Computed values

Compound  Case  Theory  Remark  Free energy of the product complex with respect to the isolated reactants at 25 °C [kJ/mol]
aqueous-phase scission of the germanium–oxygen bond in GeH2(SiH3)-OH (a molecular model for SiGe) by HF  explicit solvation by 3 further H2O, 1 mol dm⁻³ etchant, by an associative mechanism  LC-ωPBE-D3(BJ)/SMD//B3LYP-D4  this method missed its lab check  13.6